Calculated properties

tavorite-type VPO4F, neutral v_P center, 28-atom cell
functional: r2SCAN+D3(BJ)
calculated widest gap near the Fermi level: 1.705 eV
calculated gap between filled and empty levels: 0.000 eV

CuBiO3 [P21/c], (001) surface, 16.7 Å film
functional: DFT (PBEsol)
surface energy: 0.4 J/m2

CaPbBi2As2O12 [C2, No. 5]
functional: DFT (PBEsol)
hole mass (harmonic mean over directions): 0.865 m_e
energy of mixing from CaBiAsO6 and PbBiAsO6 in the P312 structure: 5.119 meV/atom

RhPtGe [F-43m, No. 216], neutral Rh_Ge center, 24-atom cell, from the pure elements
functional: r2SCAN meta-GGA
formation energy: 3.6 eV

Ag4Al7 [P1, No. 1], neutral Al_Ag center (site 3 of 4), 33-atom cell, Al-rich
functional: DFT (PBEsol)
formation energy: 0.1 eV

magnesium orthosilicate [Fd-3m, No. 227], Zn_Mg center, 1 in 16
functional: DFT (PBEsol)
calculated widest gap near the Fermi level: 4.428 eV
calculated gap between filled and empty levels: 4.428 eV
experimental value: undoped Mg2SiO4 (forsterite, Pnma): band gap 8.7 eV (300 K, normal-incidence specular reflectance)

Rb2HgO2 [I4/mmm, No. 139], (110) facet, 11.6 Å film
functional: HSE06 hybrid DFT
ionization energy: 4.7 eV

silver chloride [R3m, No. 160], (11-20) facet, 8.4 Å film
functional: r2SCAN meta-GGA
surface energy: 0.1 J/m2

LaCr6S8 [R-3, No. 148], Se_S center (3-fold site), 1 in 16
functional: r2SCAN meta-GGA
substitution energy: 0.9 eV

La2AuAl7 [P4mm], Pb substituting for Al (site 2 of 5), 1 in 28
functional: DFT-LDA
density of states within about 0.4 eV of the Fermi level: 0.432 states/eV per atom

MnCo2Al, film with its surfaces parallel to the (110) planes, about 10 Å thick, with Sn for the outermost Al
functional: DFT (PBEsol)
density of states within about 0.2 eV of the Fermi level: 0.853 states/eV per atom
spin polarisation near the Fermi level: 34.68 %
largest spin moment on one atom: 2.812 μB

SnPtO4 [Cmmm, No. 65]
functional: DFT (PBEsol)
volume: 11 Å³/atom

Y2Pt3PdGa4 [C222]
functional: HSE06 hybrid DFT
density of states within about 0.4 eV of the Fermi level: 0.415 states/eV per atom

LaCu7O12 [Im-3, No. 204], neutral O_i center, 40-atom cell
functional: HSE06 hybrid DFT
density of states within about 0.4 eV of the Fermi level: 0.228 states/eV per atom

potassium hydrosulfide [Pmc21, No. 26]
functional: DFT (PBEsol)
calculated band gap: 3.0 eV

InGaNAs [Cm, No. 8]
functional: WC
density of states within about 0.4 eV of the Fermi level: 0.131 states/eV per atom

Mg2Hg4MnZnTe8 [I-42m]
functional: BEEF-vdW
remark: doubtful: it includes the strain energy of another functional's geometry
energy of mixing from MgHg2ZnTe4 and MgHg2MnTe4 in the P-4m2 structure: -2.084 meV/atom

Ga4Se3S [C2/m, No. 12], neutral Se_Ga center (site 4 of 4), 32-atom cell
functional: r2SCAN+D3(BJ)
net spin moment of the cell: 1 μB
largest spin moment on one atom: 0.379 μB

HfZr2CN2 [I4/mmm, No. 139], P_C center, 1 in 5
functional: DFT (PBEsol)
substitution energy: 1.3 eV

MgAc2O4 [I4/mmm], (100) surface, 5.9 Å film
functional: SOGGA
electron affinity: 2.0 eV

Ru2Ni [Cmcm, No. 63]
functional: DFT (PBEsol)
formation energy: 0.0 eV/atom

ZrTiI4 [Cm, No. 8], two-dimensional (2D) nanosheet, 2 layers
functional: MACE-MPA-0+D3(BJ) (machine-learned potential)
cleavage energy: 0.3 J/m2

Sc2AgGa [P4/mmm, No. 123], Zn_Ga center, 1 in 8
functional: DFT (PBEsol)
substitution energy: 0.6 eV

Hf2GeSb [P63/mmc], neutral Sb-on-Ge antisite, 32-atom cell
functional: r2SCAN meta-GGA
mean outward shift of the defect site's first shell of neighbours: 0.129 Å
largest shift of a host atom: 0.130 Å

Ag2Cu [P4/mmm, No. 123], neutral He_i center, 24-atom cell
functional: HLE17
density of states within about 0.4 eV of the Fermi level: 0.228 states/eV per atom

MnFePtNi3 [P4mm, No. 99]
functional: DFT (PBEsol)
net magnetic moment: 1.4 μB/atom

Pd3Ag2Hg2 [C2/c]
functional: DFT (PBEsol)
calculated band gap: 0.0 eV

LaAgCu, film with its surfaces parallel to the (110) planes, about 8 Å thick (on the ordered crystal's own axes), with Lu for the outermost La
functional: BEEF-vdW
density of states within about 0.2 eV of the Fermi level: 0.701 states/eV per atom

Ca3Au8Sn3 [P-1, No. 2], neutral V_Au center (10-fold site), 28-atom cell
functional: DFT (PBEsol)
density of states within about 0.4 eV of the Fermi level: 0.386 states/eV per atom

Ba6PdAg5 [Cmmm]
functional: MACE-MPA-0 (machine-learned potential)
bulk modulus: 21 GPa

Ge3Si6C [R3m]
functional: SevenNet-l3i5 (machine-learned potential)
shear modulus (Hill average): 37.84 GPa
Young's modulus (Hill average): 98.56 GPa
elastic constant C11: 119.4 GPa
elastic constant C12: 54.32 GPa
elastic constant C13: 58.08 GPa
elastic constant C33: 182.7 GPa

GeSiC3 [Imm2, No. 44]
functional: PET-MAD-S 1.6 (machine-learned potential)
formation energy: 0.5 eV/atom